* Sr2Au3AgGa4 (C222), In substituting for Au (5-fold site), 1 in 9: LDA (remark: doubtful: it includes the strain energy of another functional's geometry) ΔE_sub 0.66 eV